ScYCsI<sub>6</sub> [C2] was studied in r²SCAN+rVV10, where its E<sub>hull</sub> equals 61 meV per atom, its cohesive energy equals 3.52 eV atom⁻¹, its ρ<sub>calc</sub> equals 3.98 g/cm^3 and its formation enthalpy with spin-orbit coupling equals -1.498 eV atom⁻¹.
Within DFT (r2SCAN), OsSr<sub>2</sub>NaO<sub>6</sub> [P2<sub>1</sub>/c] is found to have an elastic tensor component C<sub>11</sub> of 141 GPa, an elastic tensor component C<sub>12</sub> of 66.8 GPa, an elastic tensor component C<sub>13</sub> of 66.3 GPa, an elastic tensor component C<sub>22</sub> of 109 GPa, an elastic tensor component C<sub>23</sub> of 53.5 GPa and an elastic tensor component C<sub>33</sub> of 152 GPa.
Within DFT (r2SCAN), Ga<sub>4</sub>Ni<sub>9</sub>Mn<sub>3</sub> [Pm-3m] is found to have a net magnetization of 0.9 Bohr magnetons per atom.
CrFeCuO<sub>4</sub> [P4<sub>1</sub>22] was studied in r²SCAN+U, where its volume equals 10 A^3/atom.
Within DFT (r2SCAN), Cu2ZnSiTe2Se2 [Fmm2] is found to have an elastic tensor component C<sub>11</sub> of 103 GPa, an elastic tensor component C<sub>12</sub> of 28.9 GPa, an elastic tensor component C<sub>13</sub> of 50.7 GPa, an elastic tensor component C<sub>22</sub> of 114 GPa, an elastic tensor component C<sub>23</sub> of 49.9 GPa and an elastic tensor component C<sub>33</sub> of 86.8 GPa.
C<sub>6</sub>H<sub>3</sub>Cl<sub>2</sub>OTl [P2<sub>1</sub>/c] was studied in r²SCAN+rVV10, where its electron effective mass m<sub>n</sub>* (density of states) equals 4.3 m_e, its 300 K effective density of conduction-band states N<sub>C</sub> equals 2.3e+20 cm⁻³, its energy difference between the first and second conduction bands equals 0.00 eV, its valence-band hole effective mass equals 8.5 m_e, its valence-band density-of-states effective mass equals 8.5 m_e and its effective density of states in the valence band at 300 K equals 6.2e+20 cm⁻³.
RhWB [Cmcm] was studied in DFT (r2SCAN), where its tungsten electric field gradient (V<sub>zz</sub>) equals 12.5 ×10²¹ V/m², its EFG asymmetry parameter η at the W site equals 0.36, its rhodium electric field gradient (V<sub>zz</sub>) equals -3.48 ×10²¹ V/m², its EFG asymmetry parameter η at the Rh site equals 0.42, its boron electric field gradient (V<sub>zz</sub>) equals 0.39 ×10²¹ V/m² and its EFG asymmetry parameter η at the B site equals 0.60.
Within DFT (r2SCAN), GaPd<sub>6</sub>Hf [P4/mmm] is found to have an ε″ (interband, 3 eV) of 18 and an ε″ (interband, 5 eV) of 7.1.